First-principles data

Q: What does HSE06 (relaxed in HSE06) give for an H at an O vacancy site in amorphous In W oxide with In and W in the atomic ratio 5:1 (mean over sites) (remark: a learned potential made the glass; not checked against measurements)?
A: The reaction energy per H of filling the vacancy from H2 gas (negative if favourable) (charge 0 when empty and +1 when filled, Fermi level at the conduction band minimum) is -0.29 eV.

Q: What does HISS give for an O vacancy holding one H in amorphous In-Si-Zn oxide (In:Si:Zn = 3:1:2) (mean over sites) (remark: a learned potential made the glass; not checked against measurements)?
A: The reaction energy per H of filling the vacancy from H2 gas (negative if favourable) (charge 0 when empty and +1 when filled, Fermi level at the conduction band minimum) is -0.04 eV and the reaction energy per H of filling the vacancy from H2 gas (negative if favourable) (charge +2 when empty and +1 when filled, Fermi level at the conduction band minimum) is -0.97 eV.